First-principles data

| Compound | Space group | Case | Functional | Result |
|---|---|---|---|---|
| ordered Cd<sub>0.5</sub>Zn<sub>0.5</sub>S<sub>0.75</sub>Te<sub>0.25</sub> | Pmmm | at the lattice parameters of Cd<sub>2</sub>Sn<sub>2</sub>S<sub>3</sub>Te | r²SCAN | mean distance to the nearest neighbour 2.773 Å; mean distance from the Zn site to its 6 nearest neighbours 2.898 Å |
| AlAs<sub>2</sub>In<sub>2</sub>P | Cm | - | PBE+D3(BJ) | theoretical band gap 0.88 eV |